First-principles data

Formula	Space group	System	Functional	Result	measured
TiTh2La2N5	Immm	-	r²SCAN	weighted surface energy γ̄ (Wulff shape) 0.86 J/m2; relative area of the most exposed facet family in the Wulff construction 50 %; flatness of the crystal's equilibrium form 1.85; elongation of the equilibrium crystal shape 1.08; sphericity of the Wulff shape 0.79; energy of formation of a 5 nm nanocrystal -1.541 eV/atom	-
CsNb2Ir17	P-3m1	face: (0 0 1)	r²SCAN	weighted surface energy γ̄ (Wulff shape) 0.64 J/m2; relative area of the most exposed facet family in the Wulff construction 77 %; flatness of the crystal's equilibrium form 6.19; elongation of the equilibrium crystal shape 1; sphericity of the Wulff shape 0.56; energy of formation of a 5 nm nanocrystal 0.265 eV/atom	-
TaRb3Te4	Pnma	-	r2SCAN+rVV10	weighted surface energy γ̄ (Wulff shape) 0.25 J/m2; relative area of the most exposed facet family in the Wulff construction 34 %; flatness of the crystal's equilibrium form 1.02; elongation of the equilibrium crystal shape 1.08; sphericity of the Wulff shape 0.95; energy of formation of a 5 nm nanocrystal -0.896 eV/atom	-
titanium dioxide	I4/m	-	r²SCAN	weighted surface energy γ̄ (Wulff shape) 0.70 J/m2; relative area of the most exposed facet family in the Wulff construction 49 %; flatness of the crystal's equilibrium form 1; elongation of the equilibrium crystal shape 2.16; sphericity of the Wulff shape 0.86; energy of formation of a 5 nm nanocrystal -3.208 eV/atom	TiO2 (rutile, P42/mnm): mean surface energy = 2.2 J/m² (anhydrous surface)
Cs3SeS4	P-1	-	r2SCAN+rVV10	weighted surface energy γ̄ (Wulff shape) 0.20 J/m2; relative area of the most exposed facet family in the Wulff construction 30 %; flatness of the crystal's equilibrium form 1.21; elongation of the equilibrium crystal shape 1.09; sphericity of the Wulff shape 0.88; energy of formation of a 5 nm nanocrystal -0.863 eV/atom	-
GaAl4S8	F-43m	-	r2SCAN+rVV10	weighted surface energy γ̄ (Wulff shape) 0.33 J/m2; flatness of the crystal's equilibrium form 1; elongation of the equilibrium crystal shape 1; energy of formation of a 5 nm nanocrystal -1.003 eV/atom	-
Co4LaKGe2As2	P4/mmm	-	r²SCAN	weighted surface energy γ̄ (Wulff shape) 0.69 J/m2; relative area of the most exposed facet family in the Wulff construction 43 %; flatness of the crystal's equilibrium form 2.67; elongation of the equilibrium crystal shape 1; sphericity of the Wulff shape 0.81; energy of formation of a 5 nm nanocrystal -0.312 eV/atom	-
Na2ZnSiSe4	I-42m	-	r²SCAN	weighted surface energy γ̄ (Wulff shape) 0.26 J/m2; relative area of the most exposed facet family in the Wulff construction 53 %; flatness of the crystal's equilibrium form 1; elongation of the equilibrium crystal shape 2.74; sphericity of the Wulff shape 0.83; energy of formation of a 5 nm nanocrystal -0.886 eV/atom	-
Zr2CdB3	P-3m1	-	r²SCAN	weighted surface energy γ̄ (Wulff shape) 1.65 J/m2; relative area of the most exposed facet family in the Wulff construction 49 %; flatness of the crystal's equilibrium form 2.31; elongation of the equilibrium crystal shape 1; sphericity of the Wulff shape 0.83; energy of formation of a 5 nm nanocrystal -0.623 eV/atom	-
NiLa2Si	P2_1/m	-	r²SCAN	weighted surface energy γ̄ (Wulff shape) 0.97 J/m2; relative area of the most exposed facet family in the Wulff construction 18 %; flatness of the crystal's equilibrium form 1.05; elongation of the equilibrium crystal shape 1.1; sphericity of the Wulff shape 0.94; energy of formation of a 5 nm nanocrystal -0.408 eV/atom	-
orthorhombic bismuth sulfide	-	-	r²SCAN	weighted surface energy γ̄ (Wulff shape) 0.23 J/m2; relative area of the most exposed facet family in the Wulff construction 39 %; flatness of the crystal's equilibrium form 1.55; elongation of the equilibrium crystal shape 1.49; sphericity of the Wulff shape 0.83; energy of formation of a 5 nm nanocrystal -0.373 eV/atom	-
IrYRb3O6	R-3c	-	r²SCAN	weighted surface energy γ̄ (Wulff shape) 0.47 J/m2; relative area of the most exposed facet family in the Wulff construction 75 %; flatness of the crystal's equilibrium form 1; elongation of the equilibrium crystal shape 3.07; sphericity of the Wulff shape 0.81; energy of formation of a 5 nm nanocrystal -1.813 eV/atom	-
Ga14Th6RbCs2	P6/mmm	-	r2SCAN+rVV10	weighted surface energy γ̄ (Wulff shape) 0.35 J/m2; relative area of the most exposed facet family in the Wulff construction 78 %; flatness of the crystal's equilibrium form 6.81; elongation of the equilibrium crystal shape 1; sphericity of the Wulff shape 0.54; energy of formation of a 5 nm nanocrystal -0.456 eV/atom	-
potassium triniobate	Cmcm	-	r²SCAN	weighted surface energy γ̄ (Wulff shape) 0.45 J/m2; relative area of the most exposed facet family in the Wulff construction 53 %; flatness of the crystal's equilibrium form 3.07; elongation of the equilibrium crystal shape 1.05; sphericity of the Wulff shape 0.75; energy of formation of a 5 nm nanocrystal -2.784 eV/atom	-
KGe5P7	P2/m	-	r2SCAN+rVV10	weighted surface energy γ̄ (Wulff shape) 0.28 J/m2; relative area of the most exposed facet family in the Wulff construction 38 %; flatness of the crystal's equilibrium form 1.27; elongation of the equilibrium crystal shape 3.79; sphericity of the Wulff shape 0.71; energy of formation of a 5 nm nanocrystal -0.042 eV/atom	-
Bi3In3Hf12Cs	C2/m	-	r2SCAN+rVV10	weighted surface energy γ̄ (Wulff shape) 0.41 J/m2; relative area of the most exposed facet family in the Wulff construction 81 %; flatness of the crystal's equilibrium form 7.96; elongation of the equilibrium crystal shape 1.02; sphericity of the Wulff shape 0.48	-